LAK on r²SCAN geometries gives an O atom (bonded to 1 In, 1 Ga and 1 Zn; 2.96 Å from the defect) at an O vacancy holding one H (charge -1; as H on metal; the missing O was bonded to 2 In and 1 Zn; nearest metals In at 2.0 Å, In at 2.1 Å, Zn at 2.7 Å, Zn at 3.5 Å and In at 3.6 Å) in amorphous InGaZnO4 of low density (5.53 g/cm³) (remark: such values missed their lab check; a learned potential made the glass; it may ionize in a larger cell; metals trap two of the electrons, and in HSE06 such forms are almost never as stable as charge +1) a nuclear quadrupole coupling constant C_Q of ¹⁷O of 4.71 MHz.

rev-vdW-DF2 gives the band of the wag of AsH2 bonded to Ge (one mode per cell) at the reacting site after the step AsH3(g) → AsH2* + H* (at the two atoms of one dimer (bare Ge and bare Ge)) on H/Si(001)-(2×1) (fully covered apart from the reacting sites) (A_cell = 2.4 nm²) (remark: not checked against measurements; the product may have lower forms) an integrated IR absorption intensity per cell, polarised along the surface normal of 6.4 km/mol.